According to transition-state theory on optB88-vdW//r²SCAN+rVV10, the reaction O-H* + Ru(EtCp)(dmpd) → O-Ru(EtCp)* + Hdmpd (Ru(EtCp)(dmpd) = (2,4-dimethylpentadienyl)(ethylcyclopentadienyl)ruthenium) on methyl-terminated amorphous SiO₂ with residual OH (2.8 Si-CH₃ and 1.4 OH per nm²), a model of SiOCH (1.45 nm² cell, gas at 10 Pa) (remark: r2SCAN+rVV10 missed its lab check on sticking probabilities; one patch of a glass that a learned potential made; the product can fall back, so it assumes a further step that takes 1 s; the saddle may be that of another motion; the slab may have a lower form) has a log10 of the net rate per site in s⁻¹, ignoring competing reactions (150 °C) of -4.8, a log10 of the net rate per site in s⁻¹, ignoring competing reactions (250 °C) of -3.6, a log10 of the net rate per site in s⁻¹, ignoring competing reactions (350 °C) of -2.7 and a log10 of the net rate per site in s⁻¹, ignoring competing reactions (450 °C) of -2.4.